Crystal	Symmetry	Case	Method	Remark	Heat of formation [eV atom⁻¹]
rhombohedral InGaAsSb	R3m, no. 160	-	PBE	-	-0.21
trigonal Sc2Ge2Te5	P3m1, no. 156	P3m1-ordered, unlike-pair fraction 36%	LDA	doubtful: it includes the strain energy of another functional's geometry	-0.66
tetragonal SnAlPr	I4_1md, no. 109	-	SevenNet-0 (machine-learned potential)	-	-0.55
hexagonal Ru3LiSi2	P6/mmm, no. 191	-	SCAN	doubtful: it includes the strain energy of another functional's geometry	-0.09
orthorhombic In2ZnSe4	Aem2, no. 39	-	PBE+D3	doubtful: it includes the strain energy of another functional's geometry	-0.61
trigonal SnSiSe4	P-3m1, no. 164	-	LDA	doubtful	0.37
trigonal Mn3Cu3AsSb2	P3m1, no. 156	-	SevenNet-0 (machine-learned potential)	-	0.09
rhombohedral VSiCSn	R3m, no. 160	-	rev-vdW-DF2	-	0.64
rhombohedral GaInSc2Se6	R3, no. 146	-	LDA	-	-1.08
orthorhombic GaAl3PAs3	Pmm2, no. 25	-	r2SCAN	doubtful: it includes the strain energy of another functional's geometry	-0.60
trigonal Co2PdSi6	P-3m1, no. 164	-	PBEsol	-	-0.49
GeHfO4	P63mc	-	SevenNet-0+D3(BJ) (machine-learned potential)	-	-2.48
rhombohedral SnNi4Si3	R3, no. 146	-	PBE	-	-0.23
trigonal PbSi5C6	P3m1, no. 156	-	PBE	doubtful: it includes the strain energy of another functional's geometry	0.18
monoclinic Al2SiGeO7	Cm, no. 8	-	MACE-MPA-0+D3(BJ) (machine-learned potential)	-	-2.77
trigonal Mo4SSe7	P3m1, no. 156	-	r2SCAN+rVV10	doubtful: it includes the strain energy of another functional's geometry	-0.78